DFT results

According to hybrid DFT (HSE06), Li₂Sn₂Se₃ (space group C2/c, #15) (temperature: 300) has a lattice thermal conductivity along the most conductive direction at room temperature from the Boltzmann transport equation with HSE06 of 1.02 W/m·K, a κ_L,avg (300 K, isotopically pure, BTE, HSE06) of 0.86 W/m·K, a four-phonon scattering fraction for heat-carrying phonons at room temperature (BTE, HSE06) of 11.7 %, a phonon MFP at 50% of cumulative κ_L at room temperature from the HSE06 Boltzmann transport equation of 16.9 nm, a BTE-calculated a-axis lattice thermal conductivity κ_L at room temperature at the HSE06 level of 0.70 W/m·K and a κ_lat along the b axis at room temperature from the phonon Boltzmann equation in HSE06 of 0.84 W/m·K. At the hybrid DFT (HSE06) level, MgHfF₆ (space group R3̄, #148) shows a computed band gap of 9.9 eV. At the hybrid DFT (HSE06) level, BaCaMgP₂ (space group Cmc2₁, #36) shows a computed band gap of 1.4 eV. At the DFT (r2SCAN) level, V₆NiGe (space group Pm3̄, #200) shows a largest site-resolved magnetic moment of 0.41 μB, a saturation magnetisation μ_0M_s of 0.35 T, a modulus of the electron spin polarization P(E_F) of 24 % and a lowest energy among non-FM spin configurations, referenced to FM of 9 meV per magnetic atom. At the HSE06, with r2SCAN's spin-orbit correction level, Ba₂S₃ (space group I4₁md, #109) shows a computed band gap energy E_g of the photodiode material of 2.57 eV. At the Boltzmann equation in r2SCAN level, AgZn2GaSe4 (space group I-42m) shows a fractional contribution of intermode tunnelling to κ_ph at room temperature from the phonon Boltzmann equation in r2SCAN of 3.87 %, a ratio of maximum to minimum directional lattice thermal conductivity at room temperature from the Boltzmann transport equation with the r2SCAN functional of 1.06, a κ_lat along the lowest-conductivity axis (T = 300 K, BTE, r²SCAN) of 3.01 W/m·K, a r2SCAN BTE mode-averaged phonon linewidth normalized by frequency at room temperature of 2.14 % and an isotropic average of the lattice thermal conductivity at room temperature at the r2SCAN level of 3.14 W/m·K. At the r2SCAN+rVV10 level, ScSCl (space group Pmmn) shows an exfoliation energy per unit area of 14.4 meV/Å². At the r2SCAN+rVV10 level, InGeTe (space group R3̄m, #166) shows a total magnetic moment per atom of 0.0 μB per atom.